Calculated properties

O vacancy in the vicinity of the a-In₂O₃/a-HfO₂ interface (in the amorphous HfO₂, 5.4 Å away from interface 1) was studied in r2SCAN (remark: one site in one model; shallow levels aren't counted; a nearby site is lower; a lower state of another sort isn't counted; a lower structure may be missing), where its stable charge across the gap of amorphous In2O3 equals 2 e.